First-principles data

crystal; symmetry; system; functional; result
monoclinic hafnium dioxide; -; Zr_Hf, neutral; PBEsol; "distance from Zr to O (the 4th nearest O) 2.15 Å; stretching force constant between Zr and O (the 4th nearest O) 3.9 eV/Å²; distance from Zr to O (the 5th nearest O) 2.17 Å; stretching force constant between Zr and O (the 5th nearest O) 3.4 eV/Å²; distance from Zr to O (the 6th nearest O) 2.23 Å; stretching force constant between Zr and O (the 6th nearest O) 2.0 eV/Å²"
rutile stannic oxide; No. 136; Zr_Sn, neutral; HSE06; "distance from Zr to O (the 2 nearest O) 2.09 Å; stretching force constant between Zr and O (the 2 nearest O) 5.4 eV/Å²; distance from Zr to O (the 3rd to 6th nearest O) 2.09 Å; stretching force constant between Zr and O (the 3rd to 6th nearest O) 6.0 eV/Å²"